DFT results

Crystal & Symmetry & System & Theory & Remark & Result \\
\hline
orthorhombic La2GaP & Cmcm, No. 63 & - & DFT (r2SCAN) & - & free path beyond which half of the heat is carried at 300 K by the Boltzmann equation in r2SCAN 35.3 nm; share of the heat-carrying phonons' scattering that is by four-phonon collisions at 300 K by the Boltzmann equation in r2SCAN 7.4 %; rise in the lattice thermal conductivity in r2SCAN at 300 K with one isotope of each element 0.2 % \\
rhombohedral Ca4MnO5 & R-3m, No. 166 & temperature: 300, grain: 50 & Boltzmann equation in r2SCAN & - & mean width of the phonons, as a share of their frequency, at 300 K by the Boltzmann equation in r2SCAN 3.15 %; share of the lattice thermal conductivity that is tunnelling between modes at 300 K by the Boltzmann equation in r2SCAN 9.68 % \\
cubic MgHf3N4 & Pm-3m, No. 221 & - & DFT (r2SCAN) & - & density 11.36 g/cm³; energy above competing phases -18 meV/atom; cohesive energy 6.87 eV/atom; states at Fermi level 0.14 per eV per atom \\
trigonal RbLiCrO4 & P31c, No. 159 & (0001) facet, without spin polarization & DFT (r2SCAN) & may be polar & surface energy 0.43 J/m² \\
cubic ordered InSb0.75As0.25 & P-43m, No. 215 & - & r2SCAN+rVV10 & - & bulk modulus 49 GPa \\
SiTe2 & C2/c & temperature: 600, bands: hse06, carriers: holes, doping: 19 & perturbation theory (r2SCAN) & - & electronic permittivity, as AMSET was given it 9.2 \\
KNa2Sb & Fm-3m & - & DFT (r2SCAN) & - & volume 28.7 Å³ per atom \\
orthorhombic ordered GeSe0.75S0.25 & Pmn2_1, No. 31 & - & a learned potential, harmonic, on a structure that the potential relaxed and DFT didn't & - & lowest optical phonon at Γ (negative if imaginary) by a learned potential -67 cm⁻¹; highest phonon at Γ without the LO shift by a learned potential 218 cm⁻¹; lowest phonon among the waves that double the cell (negative if imaginary) by a learned potential -45 cm⁻¹; most imaginary phonon (negative, or 0 if there is none) by a learned potential -67 cm⁻¹; top of the phonon spectrum by a learned potential 265 cm⁻¹ \\